Simulation summary

compound & case & method & remark & result \\
\hline
Ru(0001), with a quarter layer of O in hcp hollows (2×2) & I atom (bonded to Si) of intact adsorbed SiH2I2, coverage 0.99 per nm² & r2SCAN ΔSCF on r2SCAN+rVV10 geometries & not checked against measurements; at best metastable, as a reacted form is lower; a charge-transfer final state, so the main line may lie higher & core-level I 3d5/2 binding-energy shift (relative to I bonded to Si in gaseous SiH2I2, after adding the adsorbate-free surface's work function) -2.80 eV; final-state (screening) part of the I 3d5/2 shift (relative to I bonded to Si in gaseous SiH2I2, after adding the adsorbate-free surface's work function) -1.87 eV \\
clean NiSi(010) slab (Miller indices referred to the Pnma cell with b shortest) & Cl atom (bonded to Mo) of intact adsorbed MoCl5, surface concentration Γ = 0.89 nm⁻² & r2SCAN on r2SCAN+rVV10 geometries & the thin slab distorts; the surface is metastable, as it has a lower form; partly dissociated, with a bond stretched by over 18%; at best metastable, as a reacted form is lower & Bader charge of Cl (ground state) -0.50 e \\